Computed values

| crystal | symmetry | system | theory | DOS near EF (about ±0.4 eV) [states/eV per atom] |
|---|---|---|---|---|
| In2 Mg1 Sr8 | Immm, No. 71 | Sn dopant on an In site (Sn_In), substitution level 1/6 | r²SCAN | 0.789 |